{"compound": "Y2Ni3TiGe4", "space_group": "C222, no. 21", "method": "HSE06", "average DOS within approximately ±0.4 eV of the Fermi level [states/eV per atom]": 0.314}
{"compound": "MoCuAl4 (101) surface", "space_group": "P4/mmm, no. 123", "system": "16.9 Å thick", "method": "r2SCAN+SOC", "E_vac − E_F [eV]": 4.36}
{"compound": "CaAuBi2 (100) surface", "space_group": "I4/mmm, no. 139", "system": "11.7 Å thick", "method": "HSE06", "computed E_gap [eV]": 0.00}
{"compound": "Lu2ScAlO6", "space_group": "R3, no. 146", "system": "neutral Lu vacancy (V_Lu) (site 1 of 2), 40 atoms/cell", "method": "PBEsol", "total spin magnetic moment of the cell [μ_B]": 3, "largest on-site spin moment [μ_B]": 0.257}
{"compound": "In4AlP5", "space_group": "I-4m2, no. 119", "method": "r²SCAN", "ΔE_f [eV atom⁻¹]": -0.43}
{"compound": "Mg9Si5", "space_group": "P63/m", "system": "Au substituting for Mg (4-fold site), 1 in 18", "method": "AM05", "average DOS within approximately ±0.4 eV of the Fermi level [states/eV per atom]": 0.224}
{"compound": "Hf6AlN (11-20) surface", "space_group": "R-3, no. 148", "system": "12.4 Å thick", "method": "PBEsol", "average DOS within approximately ±0.2 eV of the Fermi level [states/eV per atom]": 0.911}
{"compound": "Sc4FeCo3", "system": "thin (100)-oriented layer, ~9 Å thick ({110} of the parent cubic lattice), outermost Co replaced by Ni", "method": "HSE06", "average DOS within approximately ±0.2 eV of the Fermi level [states/eV per atom]": 0.435, "spin polarization near the Fermi level [%]": -31.38, "largest on-site spin moment [μ_B]": 2.620}
{"compound": "Ta2MoAlN2", "space_group": "P21/m, no. 11", "system": "neutral Al antisite on the Ta site (Al_Ta) (site 2 of 2), 24 atoms per supercell, pure elements as reference", "method": "PBEsol", "formation energy [eV]": 0.20}
{"compound": "SrPd2Al", "space_group": "Pmmn", "method": "PBEsol", "volume [A^3/atom]": 21.5}
{"compound": "ZrAuCu (11-20) surface", "space_group": "P-6m2, no. 187", "system": "11.2 Å thick", "method": "EAM (force field)", "surface energy γ [J m⁻²]": 1.34}
{"compound": "K2NaNbSe4 (100) surface", "space_group": "I-42m, no. 121", "system": "12.0 Å thick", "method": "PET-MAD-S 1.6 (machine-learned potential)", "surface energy γ [J m⁻²]": 0.22}
{"compound": "Au3Ag2In2", "space_group": "P-1", "system": "(001) surface, 13.2 Å film", "method": "WC", "remark": "doubtful", "average DOS within approximately ±0.2 eV of the Fermi level [states/eV per atom]": 0.305}
{"compound": "LaAuAlGa5", "space_group": "P4mm", "method": "r2SCAN-L", "remark": "doubtful: it includes the strain energy of another functional's geometry", "ΔE_f [eV atom⁻¹]": -0.40}
{"compound": "MnFe2C", "space_group": "P21/c, no. 14", "method": "r²SCAN", "average DOS within approximately ±0.4 eV of the Fermi level [states/eV per atom]": 0.778, "spin polarization near the Fermi level [%]": -10.90, "largest on-site spin moment [μ_B]": 2.246}
{"compound": "PdCuAu6", "space_group": "I4/mmm", "method": "PET-OMAD-S (machine-learned potential)", "volume [A^3/atom]": 16.0}
{"compound": "ScInGa2O6", "space_group": "Cm, no. 8", "method": "r2SCAN+rVV10", "computed widest band gap in the vicinity of the Fermi level [eV]": 2.751, "computed HOMO-LUMO gap [eV]": 2.751}
{"compound": "SiO2", "space_group": "P212121", "system": "Au substituting for Si (site 2 of 2), 1 in 16", "method": "r²SCAN", "⟨d_NN⟩ (dopant site, 4-fold coordination) [Å]": 1.925, "relative change in volume per atom [%]": -0.123}
{"compound": "YbB12 (001) surface", "space_group": "Fm-3m, no. 225", "system": "7.5 Å thick", "method": "PBEsol", "E_vac − E_F [eV]": 5.16, "experiment": "YbB12 (phase not stated): work function 4.2 eV (compact sample, effective value at 1900 K, thermionic emission)"}
{"compound": "Hf2Ta3Nb2C7", "space_group": "R-3m, no. 166", "system": "Mn at the Nb position (Mn_Nb), 25% Mn doping", "method": "r²SCAN", "lattice parameter a [Å]": 3.183, "unit-cell edge length c [Å]": 54.21, "⟨d_NN⟩ (dopant site, 6-fold coordination) [Å]": 2.140, "relative change in volume per atom [%]": -1.565}
{"compound": "Ti3Pd2 (101) surface", "space_group": "P4/mmm, no. 123", "system": "8.4 Å thick", "method": "r²SCAN", "total magnetic moment per atom [Bohr magnetons per atom]": 0.47}
{"compound": "Hf4Zr3Ti", "space_group": "Pmn21, no. 31", "method": "TPSS", "average DOS within approximately ±0.4 eV of the Fermi level [states/eV per atom]": 1.095}
{"compound": "ScAu4Zn3", "space_group": "P4/mmm, no. 123", "method": "r²SCAN", "lattice parameter a [Å]": 4.510, "unit-cell edge length c [Å]": 6.520}
{"compound": "HfZrSn2S8 (100) surface", "space_group": "I-4m2, no. 119", "system": "4.2 Å thick", "method": "r²SCAN", "CBM depth below vacuum [eV]": 4.32}